{"compound": "hexagonal AlB3N4", "space_group": "P-6m2", "system": "2 GPa", "method": "PBE+D3(BJ)", "change in volume [%]": -5.803}
{"compound": "Li2TaNbO6", "space_group": "P4/m", "system": "at 20 GPa", "method": "PBE", "change in volume [%]": -10.07}
{"compound": "tetragonal O4Sn3Zn", "space_group": "P4mm", "system": "1.5 GPa", "method": "PBE+D3(BJ)", "change in volume [%]": -4.563}
{"compound": "PbHfO2S", "space_group": "P4/mmm", "system": "at 3 GPa", "method": "LDA", "change in volume [%]": -2.121}
{"compound": "trigonal Mo4S5SeTe2", "space_group": "P3m1", "system": "1 GPa", "method": "PBE+D3(BJ)", "change in volume [%]": -1.786}
{"compound": "omega-titanium", "system": "12 GPa", "method": "PBE", "change in volume [%]": -8.747}
{"compound": "tetragonal AsIn4P2Sb", "space_group": "P-4m2", "system": "6 GPa", "method": "PBEsol", "change in volume [%]": -8.411}
{"compound": "tetragonal O2SnZn", "space_group": "P4mm", "system": "6 GPa", "method": "rev-vdW-DF2", "change in volume [%]": -16.12}
{"compound": "trigonal Hf2Nb", "space_group": "P-3m1", "system": "1 GPa", "method": "PBE", "change in volume [%]": -0.829}
{"compound": "rhombohedral C3Si2", "space_group": "R3m", "system": "6 GPa", "method": "r2SCAN+rVV10", "change in volume [%]": -7.577}
{"compound": "AgCuCl2", "space_group": "R-3m", "system": "at 16 GPa", "method": "PBEsol", "change in volume [%]": -15.80}
{"compound": "Li2CuAlAs2", "space_group": "R3m", "system": "at 2.5 GPa", "method": "PBEsol", "change in volume [%]": -3.646}
{"compound": "tetragonal Ge2NbO8Zr", "space_group": "P-4m2", "system": "3 GPa", "method": "PBEsol", "change in volume [%]": -1.833}
{"compound": "1T-titanium diselenide", "system": "3 GPa", "method": "r2SCAN+D3(BJ)", "change in volume [%]": -6.566}
{"compound": "rhombohedral C3Pb2Si3Sn2", "space_group": "R3m", "system": "16 GPa", "method": "LDA", "change in volume [%]": -12.94}
{"compound": "rhombohedral Mo2O9Sr3", "space_group": "R-3c", "system": "3 GPa", "method": "LDA", "change in volume [%]": -2.722}
{"compound": "Pb3C2Ge", "space_group": "P3m1", "system": "at 2 GPa", "method": "PBEsol", "change in volume [%]": -2.997}
{"compound": "trigonal As4Cl4P2Pb3", "space_group": "P3m1", "system": "2 GPa", "method": "rev-vdW-DF2", "change in volume [%]": -7.581}
{"compound": "hexagonal In2O6SnZn", "space_group": "P-6m2", "system": "4.5 GPa", "method": "PBE", "change in volume [%]": -3.021}
{"compound": "trigonal MoNbW", "space_group": "P3m1", "system": "6 GPa", "method": "r2SCAN", "change in volume [%]": -2.203}
{"compound": "tetragonal O6SnSr2Zr", "space_group": "P4/mmm", "system": "3 GPa", "method": "PBEsol", "change in volume [%]": -1.759}
{"compound": "hexagonal ordered Si0.5Sn0.5", "space_group": "P6_3mc", "system": "2 GPa", "method": "PBEsol", "change in volume [%]": -2.950}
{"compound": "trigonal S6SnSr2V", "space_group": "P-3m1", "system": "1.5 GPa", "method": "PBEsol", "change in volume [%]": -3.674}
{"compound": "tetragonal CdCu2MgO4", "space_group": "P4mm", "system": "7.5 GPa", "method": "r2SCAN+rVV10", "change in volume [%]": -12.79}
{"compound": "hexagonal Cu2La", "space_group": "P6/mmm", "system": "3 GPa", "method": "PBEsol", "change in volume [%]": -3.882}
{"compound": "tetragonal AgInO6V2", "space_group": "P4/mmm", "system": "8 GPa", "method": "PBEsol", "change in volume [%]": -3.510}
{"compound": "hexagonal Al2Mn6Pt", "space_group": "P-62m", "system": "15 GPa", "method": "PBEsol", "remark": "doubtful", "change in volume [%]": -5.406}
{"compound": "InAgBr2", "space_group": "R3m", "system": "at 3 GPa", "method": "PBEsol", "change in volume [%]": -21.03}
{"compound": "tetragonal CdO2Sn", "space_group": "P4mm", "system": "1.5 GPa", "method": "r2SCAN+rVV10", "change in volume [%]": -3.682}
{"compound": "tetragonal Nb2Se6Zn", "space_group": "P4_2/mnm", "system": "4 GPa", "method": "PBE", "change in volume [%]": -5.045}
{"compound": "CuPt-ordered Ga0.5Al0.5As", "space_group": "R3m", "system": "1.5 GPa", "method": "r2SCAN", "change in volume [%]": -1.923}
{"compound": "tetragonal GeMgN4Si2", "space_group": "I-4", "system": "4 GPa", "method": "PBEsol", "change in volume [%]": -2.538}